compound & symmetry & case & method & remark & result \\
\hline
In3Ga3AlSb7 & Cm & Sn substituting for In (site 2 of 3), 1 in 9 & r2SCAN & doubtful: the k-mesh, or the interpolation on it, may be too coarse & mean distance from the doped site to its 4 nearest neighbours 2.856 Å; change in volume per atom 0.979 % \\
triclinic ordered Ge1.5Si5.5C & P1 & N_C (next to 4 Si), on 1 of 4 sublattice sites & r2SCAN & doubtful: a label or description may not fit the structure that was computed & mean distance from the doped site to its 4 nearest neighbours 2.109 Å \\
chalcopyrite CuGaS2 & I-42d & Rh substituting for Ga, 1 in 8 & r2SCAN & doubtful: two programs disagree under PBEsol & mean distance from the doped site to its 4 nearest neighbours 2.287 Å \\
triclinic ZnN6 & P1 & Ni_Zn, on 1 of 4 sublattice sites & r2SCAN & doubtful: a label or description may not fit the structure that was computed & mean distance from the doped site to its 4 nearest neighbours 2.047 Å \\
wurtzite CdTe & P63mc & P substituting for Cd, 1 in 18 & r2SCAN & doubtful: the cell's symmetry or starting geometry may have kept it from a lower structure & mean distance from the doped site to its 4 nearest neighbours 2.836 Å; change in volume per atom 0.007 % \\
triclinic SiO2 & P1 & Au_Si (site 2 of 4), on 1 of 8 sublattice sites & r2SCAN & - & mean distance from the doped site to its 4 nearest neighbours 2.012 Å; change in volume per atom -6.239 % \\
NiAl2O4 & I41/amd & P substituting for O, 1 in 16 & PBEsol & doubtful: the result may have an error that comes from the set-up or the analysis & mean distance from the doped site to its 4 nearest neighbours 2.246 Å \\
tetragonal zircon BiVO4 & I4_1/amd & Li_V, 25% Li substitution & HSE06 & - & mean distance from the doped site to its 4 nearest neighbours 2.236 Å; change in volume per atom -0.030 % \\
tetragonal CuInTe2 & I-42d & Bi_Te, on 1 of 16 sublattice sites & r2SCAN & - & mean distance from the doped site to its 4 nearest neighbours 2.757 Å; change in volume per atom 0.345 % \\
scheelite-type YVO4 & I4_1/a & Ni_V, 10% Ni substitution & HSE06 & doubtful: the cells may be in different spin or electronic states, so their differences needn't come from the stated change & mean distance from the doped site to its 4 nearest neighbours 1.730 Å; change in volume per atom 0.168 % \\
cubic In3Se4 & P-43m & Al_In, 8.33% Al substitution & PBEsol & - & mean distance from the doped site to its 4 nearest neighbours 2.417 Å; change in volume per atom -1.354 % \\
Bi4Si3O12 & I-43d & Pd substituting for Si, 1 in 6 & r2SCAN & - & mean distance from the doped site to its 4 nearest neighbours 1.927 Å; change in volume per atom 1.046 % \\
Ag4CdGe2S7 & Cc & Si substituting for S (site 7 of 7), 1 in 14 & HSE06 & - & mean distance from the doped site to its 4 nearest neighbours 2.430 Å; change in volume per atom -0.061 % \\
LaVO4 & P21/c & Lu substituting for V, 1 in 4 & HSE06 & - & mean distance from the doped site to its 4 nearest neighbours 2.165 Å; change in volume per atom 6.692 % \\
Al5P3AsSb & R3m & O substituting for P (site 2 of 3), 1 in 12 & r2SCAN & doubtful: the cells may differ in a second way, such as a distortion that only some of them made, so their differences needn't come from the stated change & mean distance from the doped site to its 4 nearest neighbours 2.266 Å \\
hexagonal GeO2 & - & Na_Ge, on 1 of 9 sublattice sites & HSE06 & - & mean distance from the doped site to its 4 nearest neighbours 2.331 Å; change in volume per atom 3.937 % \\